DFT results

Formula	Functional	Result
oxygen on a monolayer of Co on Ni(111) at -2% strain	BEEF-vdW (Quantum ESPRESSO, free layers: 2, k points: 12, layers: 4)	ΔE_ads(O, 1/2 → 1 ML) -0.63 eV
oxygen on a monolayer of Al on Au(111) at +2% strain	the mean of r2SCAN and BEEF-vdW	ΔE_ads(O, 1/2 → 1 ML) -5.83 eV; E(swapped) − E(unswapped) for the top two layers under oxygen 1.8 eV per atom
oxygen on Hf(0001) at -2% strain	RPA (VASP)	ΔE_ads(O, 1/2 → 1 ML) -5.22 eV
oxygen chemisorbed on a one-atom-thick nickel overlayer on the (111) face of copper at +3 percent strain	BEEF-vdW (Quantum ESPRESSO, free layers: 2, k points: 12, layers: 4)	ΔE_ads(O, 1/2 → 1 ML) -0.52 eV
O on the Pt(111)-supported Ru monolayer with an interlayer of Os (slab strained by +3%)	the mean of r2SCAN and BEEF-vdW	ΔE_ads(O, 1/2 → 1 ML) -2.09 eV; E(swapped) − E(unswapped) for the top two layers under oxygen 0.10 eV per atom
oxygen on a monolayer of Ru on Ir on Rh(111) at +2% strain	BEEF-vdW (Quantum ESPRESSO, free layers: 2, k points: 12, layers: 6)	ΔE_ads(O, 1/2 → 1 ML) -1.72 eV
oxygen adsorbed on -1.3%-strained Zr(0001) with a subsurface Hf layer	r2SCAN (our DFT code, free layers: 2, k points: 12, layers: 4)	ΔE_ads(O, 1/2 → 1 ML) -5.34 eV
oxygen on a monolayer of Ir on Ru on Os(0001)	r2SCAN (our DFT code)	ΔE_ads(O, 1/2 → 1 ML) -0.26 eV
oxygen on a monolayer of Rh on Ru on Ag(111) at +1.6% strain	RPA (GPAW, free layers: 2)	ΔE_ads(O, 1/2 → 1 ML) -1.10 eV
O-covered Pt(111) under a strain of +7%	HSE06 (our DFT code, free layers: 2, k points: 12, layers: 4)	ΔE_ads(O, 1/2 → 1 ML) 0.03 eV
oxygen on a monolayer of Al on Ir on Rh(111)	RPA (VASP, free layers: 2, k points: 12, layers: 4)	ΔE_ads(O, 1/2 → 1 ML) -4.99 eV
oxygen on a monolayer of Pt on Pt on Pd(111) at +4% strain	r2SCAN (our DFT code, four layers)	ΔE_ads(O, 1/2 → 1 ML) -0.1 eV